With r2SCAN on HSE06 geometries, we obtain for a C_O-W_Hf pair in monoclinic HfO₂ (P2₁/c, no. 14) (charge -1, spin 1/2, on the O site with 4 Hf at a mean 2.20 Å, about C1 symmetry, nucleus: Hf with 6 O at 2.04 to 2.27 Å and 1 C at 2.26 Å, 3.24 Å from the atom with the most spin) (remark: hardly checked against measurements for such a metal; the isotropic part lacks core polarization) an A_iso(¹⁷⁷Hf) of -11.9 MHz and a ¹⁷⁷Hf anisotropic hyperfine parameter b (A∥ = a + 2b) of -0.99 MHz.